According to GFN1-xTB (tight binding), ZrSi5N8 (I-4) (remark: doubtful: the cell is unstable against strain in DFT) has a shear modulus (VRH average) of 59.33 GPa, a Young's modulus E in the Hill approximation of 161.6 GPa, an elastic stiffness coefficient c11 of 249.5 GPa, an elastic stiffness coefficient c12 of 183.9 GPa, an elastic stiffness coefficient c13 of 160.9 GPa and an elastic stiffness coefficient c33 of 241.9 GPa.
According to PBEsol, GaAl5Ag6O12 (P-31m) has a D_calc of 6.499 g/cm³, an average nearest-neighbor distance ⟨d_NN⟩ of 1.965 angstrom, a lattice parameter a of 5.022 angstrom, a cell parameter along the c axis of 12.21 angstrom and a ⟨d_NN⟩ (Ga site, 6-fold coordination) of 1.987 angstrom.
At the LDA level, Hg2BaSi2Te7 (Pc) (remark: doubtful: it includes the strain energy of another functional's geometry) shows a formation energy per atom of -0.28 eV per atom.
According to PBE, Ge5SiN8 (Pm) (pressure: 5 GPa) has a calculated min. direct gap of 2.437 eV.